1. Pt2In [P63/mmc], +2% biaxial strain in the (0001) plane, other dimensions held: TPSS density of states within about 0.2 eV of the Fermi level 0.352 states/eV per atom
2. Ca2Pd6Ga [C2/m, monoclinic], uniaxial strain ∥ [100]: +2%: r²SCAN+rVV10 density of states within about 0.2 eV of the Fermi level 0.318 states/eV per atom
3. Ti8Ir [I4/mmm], at 12 GPa: MS0 density of states within about 0.2 eV of the Fermi level 1.535 states/eV per atom
4. WReSeS3, nanosheet, -2% uniaxial strain along the shortest lattice vector: r2SCAN density of states within about 0.2 eV of the Fermi level 0.445 states/eV per atom, energy relative to the unstrained cell 3.529 meV/atom, uniaxial stress, positive in tension -1.949 N/m
5. FePt2Ni [P4/mmm], +1.5% biaxial strain in the (001) plane: HISS density of states within about 0.2 eV of the Fermi level 0.205 states/eV per atom, spin polarisation near the Fermi level -34.05 %, largest spin moment on one atom 3.760 μB
6. Hf3IrPdIn3 [P-6, hexagonal], biaxially strained by +1% in the (11-20) plane: PBEsol density of states within about 0.2 eV of the Fermi level 0.394 states/eV per atom, mean in-plane stress, positive in tension 1.920 GPa
7. YFeGe [P4/nmm, tetragonal]: PBEsol+SOC density of states within about 0.2 eV of the Fermi level 1.031 states/eV per atom
8. Ag3Ge [P63/mmc]: r2SCAN density of states within about 0.2 eV of the Fermi level 0.256 states/eV per atom
9. CoSc2O [R-3m, rhombohedral]: SOGGA density of states within about 0.2 eV of the Fermi level 0.675 states/eV per atom, mean Fermi velocity 3.142 10⁵ m/s
10. V3B2 [P4/mbm, tetragonal], biaxially strained by -1.6% in the (001) plane: r2SCAN density of states within about 0.2 eV of the Fermi level 0.307 states/eV per atom, energy relative to the unstrained cell 10.03 meV/atom, mean in-plane stress, positive in tension -10.51 GPa
11. Y3SiN [Pm-3m, cubic]: PBEsol+SOC density of states within about 0.2 eV of the Fermi level 0.544 states/eV per atom
12. CeRhIn [P-62m, hexagonal], biaxially strained by +1.5% in the (0001) plane: PBEsol density of states within about 0.2 eV of the Fermi level 1.541 states/eV per atom, energy relative to the unstrained cell 2.275 meV/atom, mean in-plane stress, positive in tension 1.448 GPa